Calculated properties

tetragonal AlAg5 in P4/mmm, #123, at 3 GPa / r²SCAN / softest optical mode frequency at q = 0 (negative if unstable): 59.08 cm-1
Al6P5As in P-4m2, -0.8% uniaxial strain along [001] / RS-DDH / calculated direct gap Eg,dir: 2.140 eV
L12 Ru3Nb in Pm-3m, #221, +2% uniaxial strain along [001] / HISS (remark: without LO-TO splitting) / highest Γ-point phonon frequency: 213 cm-1
PdSb2 in Pnnm / GGA-PBEsol / polycrystalline longitudinal sound velocity: 4.092 km/s / S-wave velocity of the polycrystalline material: 1.929 km/s / θD^el: 226.1 K